We ran r²SCAN+U on CdUMoO6 in P42nm and found that its V/N is 13.3 Å³ per atom.
We ran DFT (r2SCAN) on ZrIrGa2 in Cmcm and found that its calculated energy gap including spin-orbit interaction is 0.00 eV.